Computed values

At the hybrid DFT (HSE06) level, BaAg5 [F-43m] shows a calculated electronic band gap of 0.00 eV.
According to hybrid DFT (HSE06), TaWRu3Co3 [P4mm, no. 99] has an E_form of 0.13 eV/atom.
According to hybrid DFT (HSE06), MgHfZn2 [Fm-3m, no. 225] (at the lattice parameters of MgTiZn2) has an average DOS within approximately ±0.2 eV of the Fermi level of 0.224 states/eV per atom and a mean carrier speed at the Fermi energy of 7.329 10⁵ m/s.
According to PET-OMat-S (machine-learned potential), RuIr7 [Fm-3m, no. 225] has a G_VRH of 215.8 GPa, a VRH Young's modulus of 531.2 GPa, an elastic stiffness coefficient c11 of 551.2 GPa, an elastic stiffness coefficient c12 of 218.2 GPa, an elastic stiffness coefficient c44 of 256.6 GPa and a Voigt-Reuss-Hill Poisson ratio ν_VRH of 0.231.